We ran r2SCAN on trigonal RbSnF3 in #159 and found that its ρ_calc is 3.52 g cm⁻³, its energy above the convex hull of competing phases is 84 meV per atom and its E_coh is 3.95 eV atom⁻¹.
We ran r2SCAN on monoclinic Mn3FeB4 in #6 and found that its ρ_calc is 6.62 g cm⁻³, its energy above the convex hull of competing phases is 3 meV per atom, its E_coh is 5.31 eV atom⁻¹ and its total density of states (TDOS) at E_F is 0.36 per eV per atom.
We ran r2SCAN on trigonal zinc sulphate in #152 and found that its ρ_calc is 3.42 g cm⁻³ and its E_coh is 4.19 eV atom⁻¹. Experimentally, ZnSO4 (Pnma) has a cohesive energy of 4.1267 eV per atom (enthalpy of atomisation at 298.15 K). Experimentally, ZnSO4 (zinkosite, Pnma) has a density of 3.883 g/cm³ (298 K).
When orthorhombic Li2ZrBr4Cl2 in #70 is calculated with r2SCAN, the ρ_calc is 3.42 g cm⁻³ and the E_coh is 3.69 eV atom⁻¹.
We ran r2SCAN on tetragonal CaRu2Si2 in #139 and found that its ρ_calc is 5.88 g cm⁻³, its energy above the convex hull of competing phases is -91 meV per atom and its total density of states (TDOS) at E_F is 0.28 per eV per atom.
We ran PBE on NbNiB in Pnma and found that its ρ_calc is 8.10 g cm⁻³, its energy above the convex hull of competing phases is -7 meV per atom, its E_coh is 6.59 eV atom⁻¹ and its total density of states (TDOS) at E_F is 0.17 per eV per atom.
We ran r2SCAN on orthorhombic YNiSi2 in #63 and found that its ρ_calc is 5.24 g cm⁻³, its energy above the convex hull of competing phases is -30 meV per atom, its E_coh is 5.40 eV atom⁻¹ and its total density of states (TDOS) at E_F is 0.34 per eV per atom.
We ran r2SCAN on tetragonal beryllium hydride in #122 and found that its ρ_calc is 0.76 g cm⁻³ and its E_coh is 2.91 eV atom⁻¹. Experimentally, BeH2 (amorphous) has a density of 0.65 g/cm³ (298 K).
When monoclinic potassium pyrosulfate in #8 is calculated with PBE, the ρ_calc is 1.91 g cm⁻³ and the E_coh is 4.35 eV atom⁻¹. Measurements on K2S2O7 (C2/c) find a density of 2.512 g/cm³ (298 K).
When orthorhombic Y6Pd2Al in #71 is calculated with PBE, the ρ_calc is 5.39 g cm⁻³, the energy above the convex hull of competing phases is -4 meV per atom, the E_coh is 4.52 eV atom⁻¹ and the total density of states (TDOS) at E_F is 0.91 per eV per atom.
We ran PBE on monoclinic NaSrUTe3 in #12 and found that its ρ_calc is 5.88 g cm⁻³, its energy above the convex hull of competing phases is 32 meV per atom, its E_coh is 3.77 eV atom⁻¹ and its total density of states (TDOS) at E_F is 0.27 per eV per atom.
When MgIr2P2 in P3121 is calculated with r2SCAN, the ρ_calc is 9.22 g cm⁻³, the energy above the convex hull of competing phases is 147 meV per atom and the E_coh is 5.12 eV atom⁻¹.
We ran PBE on orthorhombic NaCuMn2S3 in #69 and found that its ρ_calc is 3.44 g cm⁻³, its energy above the convex hull of competing phases is -1 meV per atom and its E_coh is 3.76 eV atom⁻¹.
When tetragonal GdCr2Si2 in #139 is calculated with r2SCAN, the ρ_calc is 6.12 g cm⁻³, the energy above the convex hull of competing phases is -82 meV per atom, the E_coh is 4.61 eV atom⁻¹ and the total density of states (TDOS) at E_F is 0.45 per eV per atom.
We ran r²SCAN+U on monoclinic MnCrGeO6 in #6 and found that its ρ_calc is 5.43 g cm⁻³, its energy above the convex hull of competing phases is 7 meV per atom and its total density of states (TDOS) at E_F is 0.08 per eV per atom.
We ran r2SCAN on monoclinic Ra2FeGeO6 in #4 and found that its ρ_calc is 6.22 g cm⁻³, its energy above the convex hull of competing phases is 57 meV per atom and its E_coh is 5.10 eV atom⁻¹.
When LaZnAl3 in I4mm is calculated with r2SCAN, the ρ_calc is 4.66 g cm⁻³, the energy above the convex hull of competing phases is -26 meV per atom, the E_coh is 3.71 eV atom⁻¹ and the total density of states (TDOS) at E_F is 0.27 per eV per atom.
When tetragonal RbLiH2 in #129 is calculated with PBE, the ρ_calc is 2.34 g cm⁻³, the energy above the convex hull of competing phases is 33 meV per atom and the E_coh is 1.98 eV atom⁻¹.
We ran r2SCAN on monoclinic Lu10Mn12CuC18 in #8 and found that its ρ_calc is 9.02 g cm⁻³, its energy above the convex hull of competing phases is 33 meV per atom, its E_coh is 5.76 eV atom⁻¹ and its total density of states (TDOS) at E_F is 0.21 per eV per atom.
When monoclinic Cs2CoO3 in #9 is calculated with r²SCAN+U, the ρ_calc is 4.22 g cm⁻³ and the energy above the convex hull of competing phases is 91 meV per atom.
When rock-salt cesium chloride in #225 is calculated with r²SCAN+rVV10, the ρ_calc is 3.37 g cm⁻³ and the E_coh is 3.35 eV atom⁻¹. When CsCl (Fm-3m) is measured, the density is 3.23 g/cm³ (halite type, high-temperature phase). When CsCl (Pm-3m) is measured, the cohesive energy is 3.23 eV per atom.
When rhombohedral Li2B2O3F2 in #155 is calculated with r2SCAN, the ρ_calc is 2.45 g cm⁻³ and the E_coh is 5.62 eV atom⁻¹.
We ran r²SCAN+U on MnO in Pmn21 and found that its ρ_calc is 4.35 g cm⁻³ and its energy above the convex hull of competing phases is 24 meV per atom. In the lab, MnO (Fm-3m) shows a density of 5.4 g/cm³ (298 K).
We ran r2SCAN on CsBi2 in P-3m1 (no spin) and found that its ρ_calc is 6.44 g cm⁻³, its E_coh is 2.07 eV atom⁻¹ and its total density of states (TDOS) at E_F is 0.687 per eV per atom.
When orthorhombic YFe4B8 in #69 (without spin polarization) is calculated with r2SCAN, the ρ_calc is 5.61 g cm⁻³, the E_coh is 5.56 eV atom⁻¹ and the total density of states (TDOS) at E_F is 0.362 per eV per atom.
We ran PBE on LaIr3B in Pm-3m and found that its ρ_calc is 15.10 g cm⁻³, its energy above the convex hull of competing phases is 149 meV per atom, its E_coh is 6.97 eV atom⁻¹ and its total density of states (TDOS) at E_F is 0.59 per eV per atom.
We ran PBE on LiGaSi2O6 in C2/c and found that its ρ_calc is 3.59 g cm⁻³, its energy above the convex hull of competing phases is 43 meV per atom and its E_coh is 5.66 eV atom⁻¹.
When cubic Au2HfAl in #225 is calculated with r2SCAN, the ρ_calc is 14.02 g cm⁻³, the energy above the convex hull of competing phases is 49 meV per atom, the E_coh is 4.72 eV atom⁻¹ and the total density of states (TDOS) at E_F is 0.26 per eV per atom.
When hexagonal CsNaPd3Pb4 in #191 is calculated with r2SCAN, the ρ_calc is 7.91 g cm⁻³, the E_coh is 3.10 eV atom⁻¹ and the total density of states (TDOS) at E_F is 0.82 per eV per atom.
We ran r2SCAN on cubic Ba2CaWH6 in #225 and found that its ρ_calc is 5.80 g cm⁻³ and its E_coh is 3.10 eV atom⁻¹.
When monoclinic PtTa2S6 in #12 is calculated with r2SCAN, the ρ_calc is 6.32 g cm⁻³, the energy above the convex hull of competing phases is 6 meV per atom, the E_coh is 5.36 eV atom⁻¹ and the total density of states (TDOS) at E_F is 0.11 per eV per atom.
When orthorhombic EuCo2Ga3 in #63 is calculated with PBE, the ρ_calc is 7.93 g cm⁻³, the energy above the convex hull of competing phases is -30 meV per atom, the E_coh is 3.71 eV atom⁻¹ and the total density of states (TDOS) at E_F is 0.81 per eV per atom.